| Crystal | System | Theory | Remark | Result |
|---|---|---|---|---|
| BPSG dielectric containing three boron and two phosphorus atoms per 14 silicon atoms (represented by Si28B6P4O75) | reaction P=O + HCl → P(Cl)-OH of one molecule with one P=O bond, at one 1.46 Å bond picked as typical, with the attacked P bonded to 4 O, and the double bond's O to 1 P | PBE0-D3(BJ) on r2SCAN+rVV10 geometries | the glass is a bond-switching model; the molecule splits at another bond first | computed Γ-point electronic gap of the cell in the reaction's final state 7.58 eV |
| non-crystalline InGaZnO4 | reaction Zn-O + H2 → Zn-H + H-O of one molecule with one Zn-O bond, one 2.05 Å bond, chosen for its low-lying saddle point, between the attacked Zn (bonded to 4 O) and the leaving O (bonded to 2 Ga and 2 Zn, at 99°, 113° and 126° to the bond) | PBE0-D3(BJ) on r2SCAN+rVV10 geometries | a learned potential made the glass; reducing the cations instead may be far more favourable | computed zone-centre energy gap of the cell at the reaction's saddle point 3.37 eV; computed Γ-point electronic gap of the cell in the reaction's final state 3.28 eV |